{"compound": "In₂Ga₂AsP₂Sb", "space_group": "P2, monoclinic", "method": "r2SCAN+rVV10", "remark": "doubtful: it includes the strain energy of another functional's geometry", "energy of mixing from In2Ga2P3Sb and In2Ga2As3Sb in the Cmm2 structure [meV/atom]": 2.602}